{"compound": "Cl at the asymmetric 82° grain boundary (-1 3 -2)/(-1 0 1) in C54 TiSi2", "system": "lowest arrangement found, 4.97 solute atoms per nm², with a the shortest axis and c the longest", "method": "RPBE", "remark": "not checked against measurements; the solute changed the boundary's structure; a lower structure may exist", "mean energy of segregation per solute atom from its most stable position in bulk TiSi2 (negative if exothermic) [eV]": -3.74}